Calculated properties

revTPSS gives ordered Cs2Te2.5Se0.5 (Cm, no. 8) (remark: doubtful: it includes the strain energy of another functional's geometry) an energy relative to the composition-weighted average of Cs2Te3 and Cs2Se3 in their Cc forms of 22.52 meV/atom.